* CaF2-type PtAl<sub>2</sub>, vanadium at the Pt position, 1 out of 8: PET-OMat-S (machine-learned potential) substitution energy 4.2 eV
* Ba2YPd3Sb4 (C222), Sn substituting for Sb (site 2 of 3), 1 in 12: DFT (r2SCAN) substitution energy 0.2 eV
* SnGe<sub>9</sub>Si<sub>2</sub> (Cm, No. 8), As at the Ge position (AsGe) (site 4 of 9), 1 out of 27: DFT (PBEsol) (remark: doubtful) substitution energy 0.5 eV
* Pd<sub>5</sub>HgSe (P4/mmm, No. 123), I at the Se position (ISe), 1 out of 4: PET-OMAD-S (machine-learned potential) substitution energy 1.5 eV
* La<sub>2</sub>CrAl<sub>3</sub> (P6<sub>3</sub>/mmc, No. 194), Mo at the Cr position (MoCr), 1 out of 6: r2SCAN+rVV10 substitution energy 0.2 eV
* Hf<sub>2</sub>PdAg<sub>3</sub> (P4mm, No. 99), Pt at the Pd position (PtPd), 1 out of 4: PET-OMat-S (machine-learned potential) substitution energy -0.6 eV
* MoIr<sub>3</sub> (P6<sub>3</sub>/mmc, No. 194), Si at the Ir position (SiIr), 1 out of 18: r2SCAN+rVV10 substitution energy 0.6 eV
* ζ′-Au<sub>5</sub>Sn, Na at the Au position (NaAu) (next to 10 Au and 2 Sn), 1 out of 20: PET-OMAD-S (machine-learned potential) substitution energy -0.5 eV
* MgY<sub>4</sub>Rh<sub>5</sub> (P4/mmm, No. 123), Hf at the Y position (HfY) (14-fold site), 1 out of 16: hybrid DFT (HSE06) substitution energy -0.3 eV
* NbRu2Al (Fm-3m), Pd substituting for Al, 1 in 8: r2SCAN+rVV10 substitution energy 3.2 eV
* MoRu<sub>3</sub>Si<sub>2</sub> (P4/mmm, No. 123), Co at the Ru position (CoRu) (13-fold site), 1 out of 12: DFT (r2SCAN) substitution energy 0.6 eV
* Pd<sub>2</sub>Ag<sub>5</sub> (C2/m, No. 12), Cu at the Ag position (CuAg) (site 1 of 3), 1 out of 20: PET-OMat-S (machine-learned potential) substitution energy 0.2 eV